Task: estimate the SevenNet-0+D3(BJ) (machine-learned potential) result for Pb<sub>3</sub>SrNb<sub>2</sub>O<sub>9</sub> [P-3m1, #164].
Answer: energy of formation -2.09 eV per atom